crystal; symmetry; case; theory; remark; change of the cell's net moment with one H atom added [μB]
RuCu2Zn5; I4/mmm, #139; H interstitial; r2SCAN; -; 0.00
HoAu4; I4/m, #87; H interstitial; r2SCAN; 4f moments left out; 0.00
La2AgIn8; P4/mmm, #123; H interstitial; revTPSS; -; 0.00
Mg5Pd2; P63/mmc; interstitial H; r2SCAN; -; 0.00
SrLaPt; Pmmn, #59; H interstitial; r2SCAN; -; 0.00